DFT results

crystal; space group; case; method; remark; binding energy of interstitial boron to the vacancy excluding ZPE (positive for attraction) [eV]; zero-point-corrected vacancy binding energy E_bind of interstitial B (ZPE from r2SCAN, positive when binding is favorable) [eV]
tetragonal Ti₂CN; I4₁/amd; boron trapped by the carbon vacancy, B coordinated by 6 Ti; PBEsol on rescaled r²SCAN geometries; "not checked against measurements; the lone vacancy reconstructs, with one N atom moved from its own site to a site of C"; 3.25; 3.27